Calculated properties

We ran PBEsol on Si₆Sn₅Ge in Cm, no. 8 and found that its energy relative to the composition-weighted average of SiGe and SiSn in their Cm forms is -7.604 meV per atom.